formula, case, method, remark, most stable defect charge state at the valence-band edge of 4H-SiC [e], stable defect charge in the n-type limit (E_F = E_CBM) of 4H-SiC [e]
As_Si defect near the polar-face SiO2/4H-SiC interface, "2.5 Å into the amorphous SiO2 from interface 2, the C face, (000-1), of 4H-SiC against SiO2, at a site bonded to 1 C + 3 O", HSE06, one site in one model; shallow levels aren't counted; its depth differs with its charge, 1, -1